Ga₂AgMg₅ (Pbam, no. 55) by RPBE → Cl adsorption energy (RPBE) -1.754 eV
orthorhombic Y₃Ge₅ by DFT (PBEsol) → calculated VBM–CBM gap 0.00 eV
Mg₂SeS (P4̄m2, no. 115), O interstitial by r2SCAN, against HSE06's band edges → donor depth below E_c 3.22 eV, depth ΔE of the deepest defect level from the closer of E_c and E_v 1.90 eV
Gd2Os (Pnma) by r2SCAN meta-GGA → heat of formation -0.13 eV/atom